Compound & Symmetry & Case & Method & Remark & Result \\
\hline
GaIn$_{2}$N$_{4}$Y & I$\bar{4}$, tetragonal & - & mBJ & - & hole effective mass (harmonic mean over directions) 2.815 m₀ \\
BiLiO$_{3}$ & R$\bar{3}$c, rhombohedral & - & PBE & doubtful & hole effective mass (harmonic mean over directions) 3.073 m₀ \\
2H-CuGaO$_{2}$ & P6$_{3}$/mmc, hexagonal & biaxially strained by +1% in the (0001) plane & RPBE & doubtful & hole effective mass (harmonic mean over directions) 3.572 m₀ \\
Al$_{5}$AsP$_{4}$ & Imm2, orthorhombic & - & PBE & - & hole effective mass (harmonic mean over directions) 0.450 m₀; polycrystalline shear modulus in the Voigt-Reuss-Hill approximation 45.49 GPa; Hill-averaged Young's modulus 114.6 GPa \\
HfO$_{4}$Zr & R$\bar{3}$m, rhombohedral & - & AM05 & - & hole effective mass (harmonic mean over directions) 0.702 m₀ \\
Al4Se3S & P3m1 & - & LDA & - & hole effective mass (harmonic mean over directions) 0.417 m₀; polycrystalline shear modulus in the Voigt-Reuss-Hill approximation 19.07 GPa; Hill-averaged Young's modulus 47.80 GPa; elastic stiffness coefficient c$_{11}$ 103.5 GPa; elastic stiffness coefficient c$_{12}$ 27.62 GPa \\
YSc2In2N5 & Imm2 & +1% uniaxial strain along [100], other dimensions held & PBE & doubtful & hole effective mass (harmonic mean over directions) 0.574 m₀ \\
SrCaTi2O6 & I-42m & -1.6% biaxial strain in the (001) plane & LDA & doubtful & hole effective mass (harmonic mean over directions) 1.061 m₀ \\